First-principles data

Task: estimate the LC-ωPBE-D3(BJ)/SMD//B3LYP-D4 result for the aqueous reaction In(OH)₂(H₂O)-OSi(OH)₃ + HCl (In–O cleavage, In silicate cluster model) (microsolvated by 3 additional waters, etchant at 1 mol L⁻¹ with its components already associated, alternative to the lowest-energy path found, new group first adds to the metal) (remark: this method missed its lab check; the metal has fewer neighbors than in many solids, so may react far more easily than its film; the metal may hold too few waters; ωB97M-V's barriers on metals are below measured ones; forms with a further bridge, which can be much lower, were left out).
Answer: activation free energy at 25 °C (largest rise from the reactants or any earlier minimum) 31.1 kJ/mol

Q: What does harmonic transition-state theory on r2SCAN+rVV10//rev-vdW-DF2 give for the reaction Zr(C2H5)Cp2Cl* → Zr(C2H4)Cp2Cl* + H* on Al-terminated D023-ZrAl3(110) (remark: the same calculation in rev-vdW-DF2 missed its lab check on barriers)?
A: The log10 kf(200 °C) in s⁻¹ is 2.6, the log10 kf(300 °C) in s⁻¹ is 4.2, the log10 kf(400 °C) in s⁻¹ is 5.4 and the base-10 logarithm of the per-site reverse rate constant in s⁻¹ at 300 °C and unit coverages is 3.4.

Task: estimate the HSE06-D3(BJ)//r2SCAN+rVV10 result for the reaction N-H* + N-Ti(NMe2)3* → (N)2Ti(NMe2)2* + HNMe2 (later ligand exchange; following N-H* + Ti(NMe2)4 → N-Ti(NMe2)3* + HNMe2; the grafted Ti is bonded to one NH of the surface) on β-Si3N4(0001) with 6.0 NH2 and 6.0 NH per nm² (1.50 nm² cell) (remark: not checked against measurements; may be largely strain).
Answer: ΔE_rxn (to separated products) 0.60 eV, ΔE_rxn to the adsorbed products, prior to product desorption 0.20 eV and desorption energy of the gas-phase product 0.40 eV

Q: What does rev-vdW-DF2 give for SiH₃CH₃* → SiH₂CH₃* + H* on Co/Si-terminated CoSi(100) with 2.6 acac per nm² (1.56 nm² cell, acac: acetylacetonate) (remark: this method missed its lab check on clean surfaces' barriers; it binds differently on the clean surface; the clean surface's cell may differ in width; the top lies below the separated reactants or products)?
A: The TS energy shift, covered minus clean surface, gas-referenced is 0.76 eV.

Q: What does RPBE//rev-vdW-DF2 give for the reaction Hf(HN(CH3)2)(N(CH3)2)2(NH2)* → Hf(N(CH3)2)2(NH2)* + HN(CH3)2* on Hf/N-terminated HfN(100) (remark: the barrier may be far too high, as the top wasn't joined to the reactant; no saddle, as the path falls straight to the products)?
A: The top of the proposed energy profile, referenced to the adsorbed reactant is 0.42 eV.

Task: estimate the r2SCAN+rVV10 result for the etch step XeF2(g) → F (on 1 Ru) + XeF (on 2 Ru) (XeF2 breaking its Xe-F bond) on pristine Ru(101̄0) surface (0.92 nm² slab cell) (remark: not checked against measurements; no saddle was found; r2SCAN+rVV10's magnetism here may be an artefact).
Answer: activation barrier from the start of the path 0.00 eV

Task: estimate the B3LYP-D4/C-PCM result for the first transition state in the aqueous cleavage of the Si-O bond of SiF3-OHf(OH)3 (a cluster model of a silicate of Hf) by HF (3 further explicit waters, etchant at 1 mol/L, associative path; at this point: Si-F forms).
Answer: length of the Si–O bond to the leaving group 1.578 Å, imaginary frequency magnitude 96 cm⁻¹, forming Si–F bond distance 2.394 Å and angle between the incoming and leaving groups at the reaction center 83 °

Task: estimate the ωB97X-D3(BJ) result for gaseous TiCl3(hmds)⁺ (doublet, cation of: (bis(trimethylsilyl)amido)trichlorotitanium).
Answer: stockholder (Hirshfeld) charge on Ti 0.50 e, minimum Hirshfeld atomic charge q(Cl) -0.04 e, max. Hirshfeld charge on one Cl atom -0.03 e, Hirshfeld partial charge on the hexamethyldisilazido ligand 0.60 e, spin population (Hirshfeld) of the titanium atom 0.02 and minimum Hirshfeld spin population on any Cl atom 0.00

Q: What does r2SCAN meta-GGA give for WC [P-6m2] (WC-type structure, under a constant hydrostatic pressure of 8 GPa, in shear on (0001) along [1-100], other stresses relaxed, stress and strain counted from the hydrostatic state) (remark: not checked against measurements)?
A: The ideal shear strength (first maximum of the true stress) is 39.3 GPa and the shear strain (engineering) at peak stress is 15.7 %.

Task: estimate the transition-state theory on rev-vdW-DF2//r2SCAN+rVV10 result for the reaction SnH4(g) + H* → SnH3* + H2(g) (exchange with a surface group; the two bonds swap partners) at a surface Ge atom on H-covered Ge(001)-2×1 (2.56 nm² cell) (remark: not checked against measurements).
Answer: log₁₀ of the rate of crossing the barrier from the gas, per free site, in s⁻¹, at p = 1 Torr and T = 300 °C -8.5, log₁₀ of the rate of crossing the barrier from the gas, per free site, in s⁻¹, at p = 1 Torr and T = 400 °C -6.8, log₁₀ of the rate of crossing the barrier from the gas, per free site, in s⁻¹, at p = 1 Torr and T = 500 °C -5.5, base-10 logarithm of the rate constant (s⁻¹) at 300 °C, with the adsorbed state as the initial state -0.4 and base-10 logarithm of the rate constant (s⁻¹) at 400 °C, with the adsorbed state as the initial state 1.5

Task: estimate the HSE06 hybrid DFT result for a nearest-neighbor Ta_Hf–Mg_Hf pair in HZO [Pc] (polar orthorhombic phase, Hf and Zr in alternate (001) planes, charge -2, spin 1/2, about C1 symmetry, nucleus: O with 1 Ta at 2.01 Å and 2 Zr at 2.07 to 2.15 Å, 2.01 Å from the atom with the most spin).
Answer: principal component of A(¹⁷O) with the smallest absolute value -2.14 MHz, oxygen-17 hyperfine interaction tensor eigenvalue with the middle absolute value 4.86 MHz, ¹⁷O A-tensor eigenvalue of largest magnitude 6.57 MHz and core-polarization contribution to the ¹⁷O isotropic hyperfine coupling constant 0.07 MHz

Q: What does transition-state theory on HSE06-D3(BJ)//r2SCAN+rVV10 give for the reaction O-H* + Si3H8 → O-SiH2(SiH3)* + SiH4 (first ligand exchange) on OH-terminated α-cristobalite SiO₂(101) with 4.9 OH nm⁻² as single silanols (A_cell = 1.63 nm²) (remark: r2SCAN+rVV10 missed its lab check on barriers)?
A: The base-10 logarithm of the forward reaction rate (s⁻¹ per vacant site) for the gaseous reactant at 1 Torr and 100 °C is -15.8, the base-10 logarithm of the forward reaction rate (s⁻¹ per vacant site) for the gaseous reactant at 1 Torr and 200 °C is -12.4, the base-10 logarithm of the forward reaction rate (s⁻¹ per vacant site) for the gaseous reactant at 1 Torr and 300 °C is -10.2, the base-10 logarithm of the forward reaction rate (s⁻¹ per vacant site) for the gaseous reactant at 1 Torr and 400 °C is -8.6, the log_10 k(100 °C) for barrier crossing by the adsorbed reactant (k in s⁻¹) is -11.9 and the log_10 k(200 °C) for barrier crossing by the adsorbed reactant (k in s⁻¹) is -6.9.